Calculated properties

| crystal | symmetry | case | theory | remark | result |
|---|---|---|---|---|---|
| LaBi2O4Cl | P4/mmm | +2.25% shear strain between [110] and [001] | PET-OMat-S (machine-learned potential) | - | wavenumber of the lowest-lying optical phonon at the Brillouin zone centre (negative if imaginary) 48.78 cm-1 |
| YFeO3 (yttrium orthoferrite) | Pm-3m | - | PET-OMat-S (machine-learned potential) | - | wavenumber of the lowest-lying optical phonon at the Brillouin zone centre (negative if imaginary) -178.8 cm-1 |
| C (carbon) | R-3m | ε_[11-20] = -1%, uniaxial | LDA | - | wavenumber of the lowest-lying optical phonon at the Brillouin zone centre (negative if imaginary) 14.33 cm-1 |
| La6AgIn | P-6m2 | - | MACE-MPA-0 (machine-learned potential) | - | wavenumber of the lowest-lying optical phonon at the Brillouin zone centre (negative if imaginary) -47.05 cm-1 |
| CaTi3O6 | P4/mmm | - | MACE-MPA-0 (machine-learned potential) | - | wavenumber of the lowest-lying optical phonon at the Brillouin zone centre (negative if imaginary) -191.9 cm-1 |
| Ti2V2GeSi | P4mm | - | PET-OMat-S (machine-learned potential) | - | wavenumber of the lowest-lying optical phonon at the Brillouin zone centre (negative if imaginary) 135.5 cm-1 |
| CrTeMo2O12 | I4mm | - | PET-OMAD-S (machine-learned potential) | - | wavenumber of the lowest-lying optical phonon at the Brillouin zone centre (negative if imaginary) -328.7 cm-1 |
| Al3AsSb2 | I-4m2 | - | PBEsol | - | wavenumber of the lowest-lying optical phonon at the Brillouin zone centre (negative if imaginary) 58.75 cm-1 |
| LaZn2 | P6/mmm | - | PET-OMat-S (machine-learned potential) | - | wavenumber of the lowest-lying optical phonon at the Brillouin zone centre (negative if imaginary) 111.9 cm-1 |
| B2NAs | R3m | - | GFN1-xTB (tight binding) | - | wavenumber of the lowest-lying optical phonon at the Brillouin zone centre (negative if imaginary) 225.2 cm-1 |
| NaAgO | F-43m | +1% biaxial strain in the (001) plane | PBEsol | - | wavenumber of the lowest-lying optical phonon at the Brillouin zone centre (negative if imaginary) 102.9 cm-1 |
| CdAl2O4 (cadmium aluminate) | Imma | - | SevenNet-l3i5 (machine-learned potential) | - | wavenumber of the lowest-lying optical phonon at the Brillouin zone centre (negative if imaginary) 31.30 cm-1 |
| Ga3AlN4 | P3m1 | ε_[0001] = +2%, uniaxial | PBE | - | wavenumber of the lowest-lying optical phonon at the Brillouin zone centre (negative if imaginary) 107.2 cm-1; average ε_∞ 5.630; static refractive index n(0) averaged over directions 2.373 |
| Ca2BiTaO6 | P4/mmm | - | LDA | - | wavenumber of the lowest-lying optical phonon at the Brillouin zone centre (negative if imaginary) -269.0 cm-1 |
| Cu2GaAlO4 | C2/m | - | PBE | - | wavenumber of the lowest-lying optical phonon at the Brillouin zone centre (negative if imaginary) 99.02 cm-1 |
| Ga2AlN3 | P3m1 | +2.4% uniaxial strain along [0001], other dimensions held | PBEsol | - | wavenumber of the lowest-lying optical phonon at the Brillouin zone centre (negative if imaginary) 121.8 cm-1; average ε_∞ 5.521; static refractive index n(0) averaged over directions 2.350; birefringence Δn (n_e − n_o) 0.025 |
| Ga6P2AsSb3 | Pmm2 | - | r²SCAN | - | wavenumber of the lowest-lying optical phonon at the Brillouin zone centre (negative if imaginary) 46.55 cm-1 |
| BaSrCrO3 | Imm2 | - | CHGNet 0.3.0 (machine-learned potential) | not the ground state; doubtful: it relaxed to a cell whose proportions differ from the given one's by over 8% | wavenumber of the lowest-lying optical phonon at the Brillouin zone centre (negative if imaginary) 64.70 cm-1 |
| NiAl2 | Immm | - | r²SCAN | - | wavenumber of the lowest-lying optical phonon at the Brillouin zone centre (negative if imaginary) 209.9 cm-1 |
| CdMgSSe | P3m1 | - | PBE | - | wavenumber of the lowest-lying optical phonon at the Brillouin zone centre (negative if imaginary) 49.60 cm-1 |
| antifluorite magnesium germanide | - | - | r²SCAN | - | wavenumber of the lowest-lying optical phonon at the Brillouin zone centre (negative if imaginary) 221.9 cm-1 |
| L10 FeNi | - | +1% biaxial strain parallel to (001) | PET-OMat-S (machine-learned potential) | - | wavenumber of the lowest-lying optical phonon at the Brillouin zone centre (negative if imaginary) 204.6 cm-1 |
| YGaAl2N4 | P-42m | - | SevenNet-0+D3(BJ) (machine-learned potential) | - | wavenumber of the lowest-lying optical phonon at the Brillouin zone centre (negative if imaginary) 164.0 cm-1 |
| Ni3Al (trinickel aluminide) | Fm-3m | 12 GPa | MACE-MPA-0 (machine-learned potential) | - | wavenumber of the lowest-lying optical phonon at the Brillouin zone centre (negative if imaginary) 207.9 cm-1 |